Simulation summary

crystal & system & method & remark & initial-state Mo 3d core-level shift relative to the average line inside the electrode [eV] \\
\hline
monoclinic HfO₂(010) sandwiched between Mo(110) electrodes with 5.6 additional O atoms/nm² & model's only Mo atom bonded to 13 Mo in the electrode in a stack & PBEsol on r²SCAN geometries & atoms' shifts narrowly missed their lab check; one small model of the interface & -0.10 \\